With HSE06+rVV10 on r2SCAN+rVV10 geometries, we obtain for one Bi atom on free-standing monolayer h-BN with a single B vacancy (remark: the same calculation in r2SCAN+rVV10 missed its lab check; the saddle is unconfirmed) an energy of the transition state for crossing the sheet, with the free atom as zero of -0.56 eV and an energy difference between the penetration transition state and an adatom on the pristine sheet, positive if the transition state is higher of -0.38 eV. Calculations on one Mo atom on free-standing monolayer 1T-SnS2 with one S vacancy in the upper face with HSE06+rVV10 on r2SCAN+rVV10 geometries (remark: the same calculation in r2SCAN+rVV10 missed its lab check; may not be converged; the highest hop lies on one face, not in the crossing) yield an energy of the transition state for crossing the sheet, with the free atom as zero of -3.15 eV and an energy difference between the penetration transition state and an adatom on the pristine sheet, positive if the transition state is higher of 0.38 eV. Calculations on a lone molybdenum (Mo) atom on free-standing pristine monolayer 1H-MoS2, lattice stretched 4% in both in-plane directions with r2SCAN+rVV10 (remark: this method missed its lab check; may not be converged) yield an energy of the transition state for crossing the sheet, with the free atom as zero of -1.43 eV and a transition-state energy for passing through the sheet, relative to bulk Mo of 4.56 eV. Calculations on single V atom on free-standing ML 1T-PtSe2 with a top-bottom Se vacancy pair at the shortest possible separation with RPBE on r2SCAN+rVV10 geometries (remark: the same calculation in r2SCAN+rVV10 missed its lab check; may not be converged) yield an energy of the transition state for crossing the sheet, with the free atom as zero of -4.04 eV and an energy difference between the penetration transition state and an adatom on the pristine sheet, positive if the transition state is higher of -1.57 eV. With RPBE on rev-vdW-DF2 geometries, we obtain for one Nb atom on free-standing monolayer 1H-TaS2 with two S vacancies, one in each face and as close as they can be (remark: the same calculation in r2SCAN+rVV10 missed its lab check) an energy of the transition state for crossing the sheet, with the free atom as zero of -2.99 eV and an energy difference between the penetration transition state and an adatom on the pristine sheet, positive if the transition state is higher of 2.82 eV. Calculations on Ir adatom on free-standing graphene with a hexavacancy (one six-membered ring missing) whose 6 rim atoms are replaced by O with r2SCAN+rVV10 (remark: this method missed its lab check) yield an energy of the transition state for crossing the sheet, with the free atom as zero of -0.25 eV, a transition-state energy for passing through the sheet, relative to bulk Ir of 7.34 eV and an energy difference between the penetration transition state and an adatom on the pristine sheet, positive if the transition state is higher of 0.95 eV. Calculations on one Ti atom on free-standing monolayer h-BN with a four-atom hole (one B and its three neighbours) with HSE06+rVV10 on r2SCAN+rVV10 geometries (remark: the same calculation in r2SCAN+rVV10 missed its lab check; the top is a crossing of two electronic states) yield an energy of the transition state for crossing the sheet, with the free atom as zero of -2.38 eV and an energy difference between the penetration transition state and an adatom on the pristine sheet, positive if the transition state is higher of -1.69 eV. With r2SCAN+rVV10, we obtain for one Sb atom on free-standing graphene with a six-atom hole (one ring) (remark: this method missed its lab check; the saddle is unconfirmed) an energy of the transition state for crossing the sheet, with the free atom as zero of -5.67 eV, a transition-state energy for passing through the sheet, relative to bulk Sb of -2.88 eV and an energy difference between the penetration transition state and an adatom on the pristine sheet, positive if the transition state is higher of -5.50 eV.